First-principles data

Compound; Symmetry; Case; Functional; Remark; Result
AlInS₃ monolayer, α-In₂Se₃ structure, sulfur-aluminum-sulfur-indium-sulfur from the bottom; -; the polar form is the one with its fourfold metal below, lowest form kept from a search in a 1×1 cell, on the polar form's lattice, space group P3m1; r2SCAN+rVV10; "not checked against measurements; only roughly relaxed, and may have returned to the polar or another known form"; "ΔE_tot w.r.t. the polar polymorph -5.00 meV per 5-atom cell; magnitude of the vacuum-level difference across it 1.97 V; distance between the top and bottom atomic planes 6.03 angstrom"
diamond-cubic Ge; Fd-3m; As on Ge's site next to C on Ge's site, net spin 1 μB at charge 0 and 0 μB at charge -1; r2SCAN meta-GGA; "the pair isn't bound at some charges; such values missed their lab check"; "Franck–Condon relaxation energy in charge state 0 after a vertical transition from charge state -1 0.10 eV; Huang–Rhys factor S for relaxation in charge state 0 from the geometry of charge state -1 4.7; effective mode energy in charge state 0, one-dimensional 0/-1 configuration coordinate 22 meV; Franck–Condon relaxation energy in charge state -1 after a vertical transition from charge state 0 0.08 eV; Huang–Rhys factor S for relaxation in charge state -1 from the geometry of charge state 0 3.9; effective mode energy in charge state -1, one-dimensional 0/-1 configuration coordinate 21 meV"
HZO; Pc, #7; aluminum-carbon pair (Al_Zr–C_O), polar orthorhombic phase, Hf and Zr in alternate (001) planes, charge 0, spin 1/2, on the O site with 1 Hf and 2 Zr at a mean 2.11 Å, about C1 symmetry, nucleus: Zr with 7 O at 2.11 to 2.29 Å, 3.09 Å from the atom with the most spin; PBEsol on HSE06 geometries; the isotropic part lacks core polarization; axial hyperfine parameter b of ⁹¹Zr (defined by A∥ = a + 2b) -1.47 MHz
one adsorbed Y atom on an Al(100) substrate; -; -; transition-state theory on PBEsol with r2SCAN+rVV10's prefactor; the same calculation in r2SCAN+rVV10 missed its lab check on barriers; "hopping rate per path in the easiest direction at 25 °C 92000 s⁻¹; hopping rate per path in the easiest direction at 100 °C 2.9e+06 s⁻¹; hopping rate per path in the easiest direction at 250 °C 1.4e+08 s⁻¹; hopping rate per path in the easiest direction at 400 °C 1.3e+09 s⁻¹"
a-InZnO (In:Zn = 2:1); -; "In atom (bonded to 5 O; 3.47 Å from the defect) at an O vacancy holding one H (charge +1; as H on metal; the missing O was bonded to 3 In; nearest metals In at 2.0 Å, In at 2.3 Å, In at 3.4 Å, In at 3.6 Å and In at 3.8 Å)"; LAK on r2SCAN geometries; "such values missed their lab check, which had only other elements; a learned potential made the glass"; quadrupole coupling constant C_Q of ¹¹⁵In -203 MHz
amorphous InGaZnO_x (In/Ga/Zn molar ratio 2/3/1); -; "O atom (bonded to 2 In and 1 Ga; 3.92 Å from the defect) at interstitial H (charge -1; as H on metal; nearest metals In at 1.9 Å, In at 2.0 Å, Ga at 2.7 Å, In at 3.1 Å and Zn at 3.2 Å)"; r2SCAN meta-GGA; "such values missed their lab check; a learned potential made the glass; usually not the lowest form at this charge; includes a lasting rearrangement of the glass"; "nuclear quadrupole coupling constant C_Q of ¹⁷O 4.86 MHz; EFG asymmetry parameter η 0.22"
amorphous InGaZnO_x (In/Ga/Zn molar ratio 3/1/1); -; "In atom (neighbours O at 2.11, 2.14, 2.16, 2.21, 2.28 and 2.44 Å; nearest metal Ga at 3.15 Å; 3.12 Å from the defect) at interstitial H (charge +1; as a hydroxyl; nearest metals Zn at 2.2 Å, In at 2.4 Å, In at 2.6 Å, Ga at 2.6 Å and In at 2.9 Å)"; LAK on r2SCAN geometries; "such values missed their lab check, which had only other elements; a learned potential made the glass"; "quadrupole coupling constant C_Q of ¹¹⁵In -218 MHz; EFG asymmetry parameter η 0.57"
intact Hf–O bond close to the HfO₂/GaAs(110) interface; -; 1.8 Å into the amorphous HfO2 from interface 1, the upper (110) face of GaAs against HfO2, total charge 0, reaction: Hf-O + H2 → Hf-H + H-O; r2SCAN+rVV10; "one path at one site in one model; the reactants have a lower arrangement; the products have a lower arrangement; not checked against measurements"; E_FS − E_IS 0.72 eV
hexagonal lanthana; P3̄m1, #164; carbon dopant on an oxygen site, N↑ − N↓ equivalent to 0 μB at q = +4 and 1 μB at q = +3, higher-lying local minimum at q = +3; HSE06 hybrid DFT; "it has rearranged away from the named sites; one charge is never the lowest (negative U); an unsure charge correction; such values missed their lab check"; luminescence band width at 0 K for capture of an electron by the defect with charge +4 0.43 eV
Pd in place of one Ti atom 2.8 Å below the Si/Ti-terminated C54-TiSi2(131) surface; -; axes a < b < c; BEEF-vdW on rescaled rev-vdW-DF2 geometries; the same calculation in rev-vdW-DF2 missed its lab check on pure metals; "energy to replace one titanium atom with palladium using the elemental solids as reservoirs 1.55 eV; impurity segregation energy, E(this site) − E(same site type 4.6 Å deep) 0.27 eV"
zinc-blende silicon carbide; -; silver dopant on a silicon site, 3C polytype, charge -2, spin 1/2, about C3v symmetry, nucleus: Si with 4 C at 1.82 to 1.90 Å, 4.97 Å from the atom with the most spin, mean of 3 alike; DD-PBE0 on HSE06 geometries; -; ∫(ρ↑ − ρ↓) dV over the atom's Voronoi cell 0.014 electrons
Al3Sc; Pm-3m; L12 structure, in biaxial tension in (110), equal strains in the plane, free along its normal; RPBE; past the first instability in r2SCAN; "in-plane Cauchy stress (σ_1 + σ_2)/2 under 14% biaxial strain 13.0 GPa; in-plane Cauchy stress (σ_1 + σ_2)/2 under 16% biaxial strain 13.5 GPa; in-plane Cauchy stress (σ_1 + σ_2)/2 under 18% biaxial strain 13.7 GPa; in-plane Cauchy stress (σ_1 + σ_2)/2 under 20% biaxial strain 13.7 GPa; in-plane Cauchy stress (σ_1 + σ_2)/2 under 22% biaxial strain 13.6 GPa; in-plane Cauchy stress (σ_1 + σ_2)/2 under 24% biaxial strain 13.5 GPa"
isolated V atom on free-standing monolayer octahedral (1T) PtSe₂ with one Pt site vacant; -; -; RPBE on r2SCAN+rVV10 geometries; "not checked against measurements; the top is a crossing of two electronic states; a trap on the path costs more to leave; from below, a trap on the path costs more to leave; assumes that the spin changes freely; leaving the opening costs more"; "activation energy for passing through the sheet from above, starting from the landing site 0.09 eV; out-of-plane diffusion barrier across the sheet from the bottom side, from the landing site 1.33 eV"
bare Pd(111); -; ordered monolayer of the phosphonic acid C12H27O3P (R-PO(OH)2 → RPO3H* + ½ H2, R = dodecyl); BEEF-vdW on rev-vdW-DF2 geometries; "this kind of calculation missed its lab check; r2SCAN+rVV10's magnetism here may be an artefact; at one density or more, without spin, though the layer may be magnetic"; packing density with the lowest energy per molecule among 3.81, 4.36 and 5.09 3.81 molecules/nm²
reaction Ru(chd)(CO)3(g) + AlH(CH3)2(g) → RuAl(s) + 1/2 chd(g) + 1/2 C6H6(g) + 3 CO(g) + 2 CH4(g); -; chd: 1,3-cyclohexadiene; rev-vdW-DF2; this method missed its lab check, putting depositions too far uphill; "ZPE-uncorrected reaction energy (electronic energies only) -0.35 eV; reaction Gibbs energy at 200 °C with all gaseous species at partial pressures of 1 bar -2.81 eV; reaction Gibbs energy at 300 °C with all gaseous species at partial pressures of 1 bar -3.30 eV; reaction Gibbs energy at 400 °C with all gaseous species at partial pressures of 1 bar -3.78 eV"
rhombohedral bismuth(III) telluride; R3̄m, #166; germanium dopant on a bismuth site; HSE06 hybrid DFT; "a charge may not be stable; a further charge may be stable; this method missed its lab check"; "most positive stable charge state 1 e; q_min (lowest stable charge state) -1 e"
α-quartz silicon dioxide; -; boron-germanium pair (B_Si–Ge_Si), net magnetization 1 μB (q = 0), 0 μB (q = -1); r2SCAN + one-dimensional multiphonon theory with HSE06 coupling; "from an extrapolated curve; other routes probably dominate; near or past the s-wave limit, so it only shows fast capture; such values missed their lab check badly, and real capture can be far faster"; direct multiphonon hole capture cross-section at 300 K, charge state -1 1.4e-13 cm²
Pt at an Mo site in a-Mo₂C; -; mean value over the sites sampled; PBEsol on r2SCAN geometries; "not checked against measurements; a learned potential made the glass"; E_sub (vs. bulk Pt and bulk Mo) 0.26 eV
Si2N2O on Si(001); -; "O atom (bonded to 2 Si at 1.59 to 1.66 Å with an angle of 167°; 2.6 Å from the defect's centre; 0.3 Å into the amorphous Si2N2O from the interface) at an O vacancy (charge 0; 0.1 Å into the Si from the interface) in a stack"; HSE06 ΔSCF; "atoms' shifts narrowly missed their lab check; one small model of the interface"; O 1s core-level shift (CLS) referenced to the same atom in the defect-free cell -0.23 eV
hydrogenated amorphous silicon (a-Si:H) containing 10% hydrogen (H₁₂Si₁₀₈ supercell); -; reaction Si-H + NH3 → Si-NH2 + H2 of one molecule with one Si-H bond, one 1.5 Å site chosen for a low transition-state energy, attacked Si having nearest neighbours H (1.50 Å) and Si (2.32, 2.36, 2.37 Å), leaving H having 1 Si; PBE0-D3(BJ) on r2SCAN+rVV10 geometries; "not checked against measurements; a learned potential made the glass; some cells of the glass have a lower form"; energy of the pre-reaction complex relative to the gas-phase molecule and the bare glass -0.18 eV
surface reaction cyclo[CH(SiI₃)CHCHCHCH]* → (Cp)* + SiI₃* over the (110) surface of tetragonal MoSi₂, Mo/Si-terminated; -; -; harmonic transition-state theory on RPBE//rev-vdW-DF2; "the path may rise further; only an estimate, as no saddle converged"; "lg(k_fwd/s⁻¹) at 200 °C 4.0; lg(k_fwd/s⁻¹) at 300 °C 5.3; lg(k_fwd/s⁻¹) at 400 °C 6.2; lg(k_rev/s⁻¹) at 300 °C, site-normalised, unit coverages 2.9; log₁₀ of the surface reaction probability per collision from the gas phase at 300 °C -3.3"
platinum; Fm3̄m, #225; interstitial argon atom, Ar kicks one Pt atom off its site and occupies it, Ar pressure of 1 bar, assuming no compound formation; RPBE on rescaled r2SCAN geometries; "not checked against measurements; run without spin, though r2SCAN would give the crystal moments; the small cell strains the interstitial, raising its energy"; "log10 of the argon solubility (atoms per host atom) at 100 °C -144.9; log10 of the argon solubility (atoms per host atom) at 400 °C -83.0; log10 of the argon solubility (atoms per host atom) at 800 °C -54.2"
amorphous InGaZnO_x (In/Ga/Zn molar ratio 3/2/1); -; O atom (bonded to 2 In and 1 Ga at 1.86 to 2.13 Å), undefected host, quenched structure no. 7; HSE06 on r2SCAN geometries; "such values missed their lab check; a learned potential made the glass"; nuclear quadrupole coupling constant C_Q of ¹⁷O 5.83 MHz
reaction Rh(acac)(cod)* → Rh(cyclo[CH2CH2CHCHCH2CHCHCH])(acac)* + H* on Rh(111) precovered with 11.4 Al per nm²; -; 1.57 nm² cell, acac: acetylacetonate, cod: 1,5-cyclooctadiene; r2SCAN+rVV10//rev-vdW-DF2; "the same calculation in rev-vdW-DF2 missed its lab check on clean surfaces' barriers; the layer has a lower arrangement that the search missed; the search may have missed a lower arrangement of the layer; the slab's lower magnetic state isn't used"; apparent activation barrier, referenced to the gas-phase reactant -3.10 eV
*CHCHN → *C₂H₂ + *N on Ni₂Al₃(101̄1) (Al-terminated); -; -; harmonic transition-state theory on optB88-vdW//rev-vdW-DF2; "the same calculation in rev-vdW-DF2 missed its lab check on barriers; the surface itself rearranges; a much lower path may exist"; "lg(k_fwd/s⁻¹) at 200 °C 1.0; lg(k_fwd/s⁻¹) at 300 °C 3.1; lg(k_fwd/s⁻¹) at 400 °C 4.6; lg(k_rev/s⁻¹) at 300 °C, site-normalised, unit coverages -7.9"
Hf on Ta's site in amorphous Ta40W35Si25; -; mean over sites; r2SCAN meta-GGA; "not checked against measurements; a learned potential made the glass; only 2 sites gave a value"; E_sub (vs. bulk Hf and bulk Ta) -0.05 eV
diamond cubic Si; Fd-3m; Ga on Si's site next to interstitial Cr, charge +1, spin 2, about Cs symmetry, nucleus: Cr with 1 Ga at 2.46 Å and 9 Si at 2.52 to 2.82 Å, part of the defect and with the most spin; HSE06 hybrid DFT; -; "∫(ρ↑ − ρ↓) dV over the atom's Voronoi cell 3.701 electrons; spin-up minus spin-down s occupation in the atom's PAW sphere 0.037 electrons; p-projected spin magnetization within the atom's PAW sphere 0.038 electrons; N_d↑ − N_d↓ in the atom's PAW sphere 3.464 electrons"
(111)-oriented TiN with one NH on every N site of the next growth layer; -; "surface N atom (bonded to H and 3 Ti, and to B of the adsorbate; donating an H bond to N; 0.4 Å above the adsorbate-free surface's top heavy atom) beside intact adsorbed BCl3, surface coverage 1.08 nm⁻²"; r2SCAN on r2SCAN+rVV10 geometries; an idealized termination; "N Bader charge (ground state) -1.76 e; final-state Bader charge of N, including the core-hole charge -1.50 e"
one adsorbed Na atom on an Hf(0001) substrate; -; -; GGA-PBEsol; the same calculation in r2SCAN+rVV10 missed its lab check on barriers; ΔE_hop, easy direction 0.012 eV
reaction Ni(iPr-amd)2* + H* → Ni(iPr-amd)* + HiPr-amd* on Ni/Si-terminated NiSi(010) (axes b < a < c); -; HiPr-amd: N,N'-diisopropylacetamidine, iPr-amd: N,N'-diisopropylacetamidinate; harmonic transition-state theory on rev-vdW-DF2; "this method missed its lab check on barriers; the surface itself rearranges; the barrier may be far too high, as the path may not begin at the reactant's lowest pose; only an estimate, as no saddle converged"; "lg(k_f/s⁻¹) at 200 °C, site-normalised, unit coverages 0.8; lg(k_f/s⁻¹) at 300 °C, site-normalised, unit coverages 2.9; lg(k_f/s⁻¹) at 400 °C, site-normalised, unit coverages 4.4"
InF₃(011̄2) surface; -; reaction In(tfac)* + 2 F* → In vacancy + InF2(tfac)(g) (tfac = trifluoroacetylacetonate) at a top In atom (originally bonded to 6 F), 1.17 nm^2 surface supercell; r2SCAN+rVV10; not checked against measurements; E_des(etch product) 4.63 eV
gas-phase reaction WO(CH₃O)₂F₂ + CH₃OH → WO(CH₃O)₃F + HF; -; -; ωB97M-V//ωB97X-D3(BJ); -; "quantum tunnelling correction factor at 100 °C from the Eckart model for the highest transition state 1; quantum tunnelling correction factor at 200 °C from the Eckart model for the highest transition state 1; quantum tunnelling correction factor at 300 °C from the Eckart model for the highest transition state 1; quantum tunnelling correction factor at 400 °C from the Eckart model for the highest transition state 1"